Calculated properties

Q: What does r²SCAN give for Hf2TiSi2 (C2/m)?
A: The average nearest-neighbor distance at the 4-coordinate Ti site is 2.501 Å.

Task: estimate the GGA-PBEsol result for TiSi2O6 (C2, monoclinic).
Answer: average nearest-neighbor distance at the 4-coordinate Ti site 1.804 Å